formula; symmetry; method; mean atomic volume [A^3/atom]
hexagonal Ru2MoCrN4; P-6m2, No. 187; DFT (r2SCAN); 9.4